Calculated properties

We ran r²SCAN on r²SCAN+rVV10 geometries on a vacuum-separated ZrO2 (001) slab containing 6 cation planes and constructed from the non-centrosymmetric orthorhombic structure (space group Pca2_1) (c as the polar axis, 1×2 supercell of area 53 Å², positive and negative faces capped with 2 OH⁻ and 2 H⁺ respectively, 1 Zr replaced by Ti in the cation layer nearest the positive face) (remark: the same calculation in r2SCAN+rVV10 missed its lab check) and found that its titanium segregation energy E_seg (zero at mid-film, negative = more stable) is -0.932 eV per Ti.